F-43m SiGe host with vanadium incorporated at 3.12% of the germanium lattice positions (7.3×10²⁰ cm⁻³), ordered alloy, periodic array of neutral dopants, at the undoped r2SCAN lattice, site symmetry -43m by r2SCAN (remark: not checked against measurements) -> average distance from V to its nearest neighbors 2.436 Å, displacement Δr of V relative to the host lattice site 0.00 Å, magnetic moment per impurity atom 2.19 Bohr magnetons, mean undoped-host bond length at the substitution site 2.402 Å